Calculated properties

[r²SCAN, with independent particles] orthorhombic Hf₂ZrPb (No. 63): imaginary refractive index k of the film at 193 nm = 2.35, n (film, λ = 193 nm) = 1.43, absorber thickness for OD = 3 at λ = 193 nm = 46 nm
[r²SCAN, with independent particles] UIrAl (P-62m): imaginary refractive index k of the film at 193 nm = 2.36, n (film, λ = 193 nm) = 1.78
[r²SCAN, with independent particles] orthorhombic Ho₂Ni₂Al (No. 71): imaginary refractive index k of the film at 193 nm = 1.76, n (film, λ = 193 nm) = 1.34
[r²SCAN+U with the gap of HSE06, with independent particles] orthorhombic MnV₂O₅ (No. 63): imaginary refractive index k of the film at 193 nm = 1.02, n (film, λ = 193 nm) = 2.24
[r²SCAN with the gap of HSE06, with independent particles] triclinic Hf₃SnO₈ (No. 1): imaginary refractive index k of the film at 193 nm = 0.24, n (film, λ = 193 nm) = 2.61
[r²SCAN, with independent particles] orthorhombic PdCu₄ (No. 65): imaginary refractive index k of the film at 193 nm = 1.61, n (film, λ = 193 nm) = 1.12
[r²SCAN+rVV10, with independent particles] In3AlBi4 (P-43m): imaginary refractive index k of the film at 193 nm = 1.92, n (film, λ = 193 nm) = 0.73
[r²SCAN with the gap of HSE06, with independent particles] orthorhombic perovskite CaTiO₃: imaginary refractive index k of the film at 193 nm = 1.56, n (film, λ = 193 nm) = 1.76
[r²SCAN, with independent particles] rhombohedral Sc₃Zr₅N₈ (No. 166): imaginary refractive index k of the film at 193 nm = 1.38, n (film, λ = 193 nm) = 2.59, absorber thickness for OD = 3 at λ = 193 nm = 74 nm
[r²SCAN with the gap of HSE06, with independent particles] SrGa2B2O7 (Cmcm): imaginary refractive index k of the film at 193 nm = 0.07, n (film, λ = 193 nm) = 1.99
[r²SCAN, with independent particles] rhombohedral YTiN₂ (No. 166): imaginary refractive index k of the film at 193 nm = 1.94, n (film, λ = 193 nm) = 2.35, absorber thickness for OD = 3 at λ = 193 nm = 53 nm
[r²SCAN with the gap of HSE06, with independent particles] Ca3UN4 (I4/mmm): imaginary refractive index k of the film at 193 nm = 1.29, n (film, λ = 193 nm) = 2.03
[r²SCAN, with independent particles] YGe2 (Cmcm): imaginary refractive index k of the film at 193 nm = 2.35, n (film, λ = 193 nm) = 1.30, absorber thickness for OD = 3 at λ = 193 nm = 47 nm
[r²SCAN, with independent particles] rhombohedral Co₃Al₄ (No. 166): imaginary refractive index k of the film at 193 nm = 2.28, n (film, λ = 193 nm) = 1.96
[r²SCAN+rVV10, with independent particles] tetragonal La₄Bi₂O (No. 139): imaginary refractive index k of the film at 193 nm = 1.78, n (film, λ = 193 nm) = 1.09
[r²SCAN, with independent particles] orthorhombic Th₂Au₃Al₄Si₂ (No. 65): imaginary refractive index k of the film at 193 nm = 2.10, n (film, λ = 193 nm) = 1.33, absorber thickness for OD = 3 at λ = 193 nm = 53 nm
[r²SCAN, with independent particles] tetragonal Nd₃Mg₄Ge (No. 140): imaginary refractive index k of the film at 193 nm = 1.94, n (film, λ = 193 nm) = 0.78, absorber thickness for OD = 3 at λ = 193 nm = 59 nm
[r²SCAN, with independent particles] BaAg4Ga2 (Cmmm): imaginary refractive index k of the film at 193 nm = 1.45, n (film, λ = 193 nm) = 0.97
[r²SCAN+rVV10, with independent particles] hexagonal La₅Sn₃ (No. 193): imaginary refractive index k of the film at 193 nm = 2.15, n (film, λ = 193 nm) = 0.90, absorber thickness for OD = 3 at λ = 193 nm = 53 nm
[r²SCAN with the gap of HSE06, with independent particles] triclinic SrCaPrSbO₆ (No. 2): imaginary refractive index k of the film at 193 nm = 0.30, n (film, λ = 193 nm) = 2.54
[r²SCAN, with independent particles] CaPd3O4 (Pm-3n): imaginary refractive index k of the film at 193 nm = 1.34, n (film, λ = 193 nm) = 1.85
[r²SCAN, with independent particles] cubic Fe₅Co₂₄ (No. 217): imaginary refractive index k of the film at 193 nm = 1.48, n (film, λ = 193 nm) = 1.10, absorber thickness for OD = 3 at λ = 193 nm = 75 nm
[r²SCAN+U with the gap of HSE06, with independent particles] rhombohedral CuFeO₂: imaginary refractive index k of the film at 193 nm = 1.52, n (film, λ = 193 nm) = 1.66
[r²SCAN+U with the gap of HSE06, with independent particles] orthorhombic YMoO₃ (No. 62): imaginary refractive index k of the film at 193 nm = 0.97, n (film, λ = 193 nm) = 2.79